DFT results

Crystal, Space group, Case, Functional, Energy of a vacancy of Ta with the RPA's correction [eV]
ScTaRu2, "Fm-3m, #225", neutral Ta-site vacancy, r2SCAN with the RPA's correction, 4.25
HfTa5C5, C2/m, neutral Ta vacancy, r2SCAN with the RPA's correction, 3.99